| Compound | Case | Method | Shortest bond from adsorbate S to surface W [Å] |
|---|---|---|---|
| SOCl2 on unpassivated, bare W(110) | coverage 0.88 per nm², reacted: split into S (on W), O (on W) and 2 × Cl (on W), 1 S-O and 2 S-Cl bonds opened | rev-vdW-DF2 | 2.40 |